1. TaNbW4 [F-43m]: WC (remark: doubtful: it includes the strain energy of another functional's geometry) formation energy from the elements 0.10 eV/atom
2. MnSbS3 [C2/m]: LDA (remark: doubtful: it includes the strain energy of another functional's geometry) formation energy from the elements -0.38 eV/atom
3. InAl6PAs6 [Imm2]: PBE formation energy from the elements -0.46 eV/atom
4. PbZrSr$_{2}$O$_{6}$ [P4/mmm, no. 123]: PBE (remark: doubtful: it includes the strain energy of another functional's geometry) formation energy from the elements -2.42 eV/atom
5. GeSiCSn [R3m, no. 160]: rev-vdW-DF2 formation energy from the elements 0.20 eV/atom
6. NiPdSi2 [P21]: SCAN (remark: doubtful: it includes the strain energy of another functional's geometry) formation energy from the elements -0.35 eV/atom
7. Hf2VC3 [P-3m1]: SevenNet-l3i5 (machine-learned potential) formation energy from the elements -0.77 eV/atom
8. Ga$_{3}$In$_{2}$Sb$_{2}$As$_{3}$ [Imm2, no. 44]: PBE formation energy from the elements -0.20 eV/atom
9. SnZrSrBaO$_{6}$ [P4/nmm, no. 129]: PBE (remark: doubtful: it includes the strain energy of another functional's geometry) formation energy from the elements -2.76 eV/atom
10. ZnSnO2 [I4mm]: MACE-MPA-0 (machine-learned potential) formation energy from the elements -1.42 eV/atom
11. ScGeInTe$_{4}$ [I-4m2, no. 119]: rev-vdW-DF2 (remark: doubtful: it includes the strain energy of another functional's geometry) formation energy from the elements -0.42 eV/atom
12. Ti4MoC5 [R-3m]: LAK (remark: doubtful: it includes the strain energy of another functional's geometry) formation energy from the elements -0.77 eV/atom
13. CSi2O6 [C2]: SevenNet-l3i5 (machine-learned potential) formation energy from the elements -2.12 eV/atom
14. Ni2NCl [P42]: PBE formation energy from the elements 0.10 eV/atom
15. CrBaSb$_{2}$ [I4/mmm, no. 139]: PBE (remark: doubtful: it includes the strain energy of another functional's geometry) formation energy from the elements -0.41 eV/atom
16. Bi$_{2}$Y$_{2}$PCl [P3m1, no. 156]: LDA (remark: doubtful: it includes the strain energy of another functional's geometry) formation energy from the elements -0.79 eV/atom